formula & space group & functional & result \\
\hline
Al2SeO6 & No. 58 & HSE06 & atomic volume 9.4 Å³/atom \\
Heusler VMn2Ge & - & PBEsol & mass per unit volume 8.42 g/cc; E_compound − E_competing phases -55 meV atom⁻¹; density of states at the Fermi level 0.61 per eV per atom \\